* elementary step CHCHCHCHCO* + * → CCHCHCHCO* + H* on Co(0001): rev-vdW-DF2 (remark: this method missed its lab check) intrinsic activation energy of the surface step, from the adsorbed reactant 0.39 eV